Computed values

| Formula | Space group | System | Theory | Remark | Result |
|---|---|---|---|---|---|
| Ni2FeSbO6 | R3 | transition: Curie | HSE06 fit to orders, Monte Carlo | - | HSE06 Curie temperature by total-energy mapping 166 K |
| MnGe2O4(AsO4) | P1, triclinic | - | HSE | the magnetic order is undecided | largest local moment 3.14 Bohr magnetons; saturation magnetisation μ_0M_s 0.00 T; energy of the lowest non-ferromagnetic order relative to the ferromagnetic state -1 meV per magnetic atom |
| Na2Se2O7(0 1 0) slab | P-1, triclinic | - | r²SCAN | - | VBM depth below vacuum 7.98 eV |
| pyrochlore cadmium osmate | - | - | HSE | - | V/N 12.0 Å^3/atom |
| MnCu4C2S2 | P1, triclinic | - | r2SCAN+rVV10 | - | computed bandgap 0.00 eV |
| CoCO3 (cobalt carbonate) | R-3c, rhombohedral | - | r²SCAN | - | shear modulus μ 61 GPa; E-modulus 158 GPa |
| ScNiAs | Pnma, orthorhombic | - | r2SCAN+rVV10 | - | shear modulus μ 78 GPa; E-modulus 199 GPa |
| Ba2La2MgIr2O12 | R-3, rhombohedral | - | HSE | - | computed bandgap 2.10 eV |
| LaNdMn2As2Te2(01-11) slab | P3m1, trigonal | - | r2SCAN+rVV10 | - | E_surf 0.80 J/m² |
| CaAuGaO4 | C2/c, monoclinic | - | r²SCAN | - | crystal density 6.67 g/cc; decomposition energy (negative if stable) 34 meV atom⁻¹; E_coh per atom 4.63 eV/atom |
| Ca4SnBi4 | Pc, monoclinic | - | r²SCAN | - | magnetic moment per atom 0.00 Bohr magnetons per atom |
| Au4S | P-43m, cubic | - | r2SCAN+rVV10 | without spin-orbit coupling | computed bandgap 0.40 eV |
| CdGeAs2 (cadmium germanium arsenide) | P-4m2, tetragonal | - | r²SCAN | - | magnetic moment per atom 0.00 Bohr magnetons per atom |
| ordered K0.5Na0.5MoO3 | P4/mmm, tetragonal | - | r2SCANh | - | computed bandgap 0.00 eV |
| L21 Cu2ZrAl | - | - | r²SCAN | - | formation energy -0.39 eV/atom |
| Ba2MnF7 | C2/c | - | r2SCAN+U | - | crystal density 4.85 g/cc; decomposition energy (negative if stable) 0 meV atom⁻¹ |
| MgBeSe2 | Pna21 | - | r2SCANh | - | magnetic moment per atom 0.00 Bohr magnetons per atom |
| NiSe4 | P2/m, monoclinic | - | r2SCAN+rVV10 | - | formation energy -0.17 eV/atom |
| Mn2MoO6 | Pnma | - | r2SCAN+U | - | computed Eg (direct) 1.60 eV |
| Ti5O8 | P1, triclinic | - | r2SCAN+U | - | crystal density 3.91 g/cc; decomposition energy (negative if stable) 126 meV atom⁻¹ |
| Bi2IrO6 | R3, rhombohedral | - | r²SCAN | - | shear modulus μ 30 GPa; E-modulus 76 GPa |
| YAu3S3 | R-3c, rhombohedral | - | r2SCAN+rVV10 | - | V/N 22.9 Å^3/atom |
| Cs3SmSb2 | Ibam, orthorhombic | - | r2SCAN+rVV10 | - | crystal density 4.35 g/cc; decomposition energy (negative if stable) 36 meV atom⁻¹ |
| MgFe2Ir4Al(1 0 1) slab | I41/amd, tetragonal | - | r²SCAN | - | work function Φ 4.26 eV |